Compound; Symmetry; Case; Method; Result
2H-aluminum nitride; -; oxygen on the nitrogen site neighboring calcium on the aluminum site (O_N–Ca_Al), q = +1, S = 1/2, approximately C1 symmetry; r2SCAN on HSE06 geometries; "total aluminum spin population 0.00 electrons; total calcium spin population 0.05 electrons; total nitrogen spin population 0.95 electrons; total oxygen spin population 0.00 electrons"
α-alumina; R-3c, rhombohedral; molybdenum on the aluminum site (Mo_Al), q = +2, S = 1/2, approximately C1 symmetry; DD-PBE0 on HSE06 geometries; "total aluminum spin population 0.02 electrons; total molybdenum spin population 0.79 electrons; total oxygen spin population 0.19 electrons"